ZnMg6O7 (space group R-3m) (biaxial ε_∥ = -1.2%, (0001) plane) was studied in DFT-PBE, where its strain normal to the (0001) plane equals 0.479 %.
ordered Sr0.5Ca0.5HfO3 (space group Imm2) was studied in GW (G0W0@PBE), where its theoretical smallest direct gap equals 5.898 eV.
Ta4Co2K2O13 (space group C2/m) was studied in PBE+U, where its volume equals 14.3 Å³ per atom.
Within DFT-PBEsol, MnInO3 (space group P6_3/mmc) (biaxial ε_∥ = -2.4%, (0001) plane) (remark: not the ground state) is found to have a strain normal to the (0001) plane of 2.154 %.
Measurements on AlSb (F-43m) find a smallest direct gap of 2.32 eV. wurtzite aluminum antimonide was studied in DFT (r2SCAN), where its theoretical smallest direct gap equals 1.379 eV.
Nb2TaB2 (space group P4/mbm) (biaxial ε_∥ = +1.5%, (001) plane) was studied in WC, where its density of states within about 0.2 eV of the Fermi level equals 0.294 states/eV per atom.
Ni2SrAs2 (space group I4/mmm) was studied in SCAN, where its density of states within about 0.2 eV of the Fermi level equals 0.579 states/eV per atom.
VTaSe5 (space group I4mm) (P = 2 GPa) was studied in DFT-PBE, where its theoretical band gap equals 0.00 eV.